According to r²SCAN, the (02-21) surface of PrAgAl2 (space group R-3m) has an adsorption energy of intact CH4 (r²SCAN) of -0.18 eV.
At the r²SCAN level, the TiNbO4 (010) surface (space group Cmmm, No. 65) shows an adsorption energy of intact CH4 (r²SCAN) of -0.20 eV.